Au3Cu3Pt2 (P2/m, No. 10) (superlattice, 1/1 stacking) was studied in DFT-r2SCAN, where its mean Au–neighbor distance (12 nearest neighbors) equals 2.761 Å and its mean Cu–neighbor distance (12 nearest neighbors) equals 2.752 Å.